First-principles data

zinc metatitanate (ZnTiO₃) (Cmc2₁); DFT (PBEsol) (remark: doubtful: two programs disagree under PBEsol); shear modulus (Hill average): 63.66 GPa; Young's modulus (Hill average): 168.7 GPa; Poisson's ratio (Hill average): 0.325; longitudinal speed of sound in a polycrystal: 6.925 km/s; transverse speed of sound in a polycrystal: 3.528 km/s; elastic Debye temperature: 538.0 K
MgCd₃S₄ (P3m1); DFT (r2SCAN); lowest optical phonon at the zone centre (negative if imaginary): 35.75 cm⁻¹
InGaBAlP4 (Pm); vdW-DF2; energy of mixing from InGa2AlP4 and InB2AlP4 in the Pm structure: 15.18 meV/atom
BaMnGa2Ge (P4/mmm), +2.4% biaxial strain in the (100) plane; DFT (PBEsol); density of states within about 0.2 eV of the Fermi level: 0.439 states/eV per atom; energy relative to the unstrained cell: 15.52 meV/atom; mean in-plane stress, positive in tension: 4.796 GPa